Compound & Space group & Functional & Unit cell dimension a [Å] & Lattice constant c [Å] \\
\hline
B₂PN & P-4m2 & GGA-PBE & 2.907 & 4.155 \\